Simulation summary

B2 WMo [Pm-3m] by WC (remark: doubtful: it includes the strain energy of another functional's geometry) → energy relative to the Ama2 structure -101.1 meV/atom
stishovite (SiO2) [P42/mnm] by non-SCC DFTB (tight binding) → energy relative to the Ama2 structure 162.8 meV/atom